Calculated properties

Crystal, Space group, System, Functional, Remark, Result
In4GaP4Sb, Imm2, -, PET-OMat-S+D3(BJ) (machine-learned potential), -, bulk modulus 60 GPa
La2NiGaO6, C2/m, "neutral vacancy on the O sublattice (VO) (site 1 of 2), 40-atom cell", DFT (r2SCAN), doubtful: the cell isn't fully relaxed, calculated gap between filled and empty levels 0.000 eV
KRhSe2, R-3m, "Ca on the K site (CaK), 1 in 7", DFT (r2SCAN), -, lattice constant a 3.881 Å; lattice constant c 20.65 Å; mean distance from the doped site to its 6 nearest neighbours 3.088 Å; change in volume per atom -1.853 %
vanadium(V) oxyfluoride, -, "neutral vacancy on the O sublattice (v_O) in a sheet, 40-atom cell", HISS, doubtful, ionization potential 9.26 eV